DFT results

## Hf-Pt-Al compound Hf6Pt7Al16 (Fm-3m, cubic)
r²SCAN results
electronic DOS at the Fermi energy: 0.28 per eV per atom

## AgIn12Ga6 (R-3)
r²SCAN results
mean Bader basin volume V_Bader of Ag: 25.1 Å³
mean Bader basin volume V_Bader of In: 25.9 Å³
mean Bader basin volume V_Bader of Ga: 22.0 Å³

## Nb2MoTe6 (niobium molybdenum telluride) (C2/m, monoclinic)
r2SCAN+rVV10 results
minimum Nb–Te interatomic distance: 2.65 Å
minimum Mo–Te interatomic distance: 2.80 Å

## TiFePtZn (F-43m)
r²SCAN results
ΔH_f: -0.5 eV atom⁻¹

## Rh-Pt-Cu-Ga compound RhPtCuGa (F-43m, cubic)
r²SCAN results
remark: metallic, and in good metals electrons carry most of the heat
K/μ: 3.05
P-wave velocity V_P: 4.84 km/s
transverse wave speed c_T: 2.31 km/s
mean sound velocity v_m: 2.60 km/s
Θ_D: 325 K
minimum lattice thermal conductivity: 0.93 W/(m K)

## La5PSe4 (I4/mmm, tetragonal)
r2SCAN+rVV10 results
⟨q_Bader⟩(La): 1.58 e
⟨q_Bader⟩(P): -1.85 e
⟨q_Bader⟩(Se): -1.51 e

## Hf6PdTe2 (hafnium palladium telluride) (P-62m, hexagonal)
r²SCAN results
interband imaginary permittivity ε″ at 0.5 eV: 52
interband imaginary permittivity ε″ at 0.75 eV: 49
interband imaginary permittivity ε″ at 1 eV: 31
interband imaginary permittivity ε″ at 1.25 eV: 31
interband imaginary permittivity ε″ at 1.5 eV: 34
interband imaginary permittivity ε″ at 2 eV: 19

## Mn-Ru-Ir compound MnRuIr4 (Pmmm, orthorhombic)
r²SCAN results
remark: metallic, and in good metals electrons carry most of the heat
K/μ: 1.62
P-wave velocity V_P: 5.51 km/s
transverse wave speed c_T: 3.21 km/s
mean sound velocity v_m: 3.56 km/s
Θ_D: 440 K
minimum lattice thermal conductivity: 1.1 W/(m K)

## MgRh2Sn (Fm-3m)
r²SCAN results
dip position in the reflection spectrum: 650 nm
reflectance at the dip minimum: 47 %

## RbCuScTe3 (rubidium copper scandium telluride) (Cmcm, orthorhombic)
r2SCAN+rVV10 results
ΔH_f: -1.0 eV atom⁻¹

## V-Mn-Ga compound V5Mn4Ga (P4/mmm, tetragonal)
r²SCAN results
⟨q_Bader⟩(V): 0.61 e
⟨q_Bader⟩(Mn): -0.56 e
⟨q_Bader⟩(Ga): -0.79 e

## C12H8Br2O4S2 (C2/c, monoclinic)
r2SCAN+rVV10 results
ΔH_f: -0.1 eV atom⁻¹

## Mn-Co-Pt compound Mn2CoPt9 (P4/mmm, tetragonal)
r²SCAN results
electronic DOS at the Fermi energy: 0.77 per eV per atom

## Zn4MnSe4S (Imm2)
r²SCAN results
energy above the convex hull: 13 meV atom⁻¹
atomisation energy per atom: 3.11 eV atom⁻¹
ρ_calc: 4.90 g/cc

## thulium pentaphosphide (TmP5) (P21/m, monoclinic)
r2SCAN shifted to the HSE06 gap results
remark: 4f levels left out
calculated absorption edge offset above E_g: 0.64 eV
E_onset (direct absorption, α = 10/μm): 2.31 eV
α_direct at λ = 589 nm: 7.9 per μm
maximum theoretical PV efficiency for a 0.5-micrometer-thick absorber (direct absorption only): 12.0 %

## Zr-Mn-Rh compound Zr2MnRh (P4/mmm, tetragonal)
r²SCAN results
compression modulus: 116 GPa